Simulation summary

crystal, space group, method, result
tetragonal Mn2Fe3, "P4/mmm, #123", r2SCAN, mean Bader charge (Mn) 0.21 e; mean Bader charge (Fe) -0.14 e
Y2CuS4, P21/c, r2SCAN, mean Bader charge (Y) 2.02 e; mean Bader charge (Cu) 0.47 e; mean Bader charge (S) -1.13 e
monoclinic NaN2HO6, "C2/c, #15", r2SCAN, mean Bader charge (Na) 0.93 e; mean Bader charge (N) 0.91 e; mean Bader charge (H) 0.66 e; mean Bader charge (O) -0.57 e
La2FeRu3, R-3m, r2SCAN, mean Bader charge (La) 1.22 e; mean Bader charge (Fe) 0.06 e; mean Bader charge (Ru) -0.83 e
orthorhombic Ba5(BO3)3F, "Pnma, #62", r2SCAN, mean Bader charge (Ba) 1.62 e; mean Bader charge (B) 2.38 e; mean Bader charge (O) -1.60 e; mean Bader charge (F) -0.86 e
Fe3IrP2, Pmc21, r2SCAN, mean Bader charge (Fe) 0.44 e; mean Bader charge (Ir) -0.31 e; mean Bader charge (P) -0.50 e
orthorhombic CsAlBr4, "Pnma, #62", r2SCAN+rVV10, mean Bader charge (Cs) 0.88 e; mean Bader charge (Al) 2.37 e; mean Bader charge (Br) -0.81 e
cubic Ca3Ni4Cu4, "I-43m, #217", r2SCAN, mean Bader charge (Ca) 1.37 e; mean Bader charge (Ni) -0.44 e; mean Bader charge (Cu) -0.59 e